Cd4S3Te (space group Cm, #8) by Stillinger-Weber (force field) -> average volume per atom 26.9 Å³/atom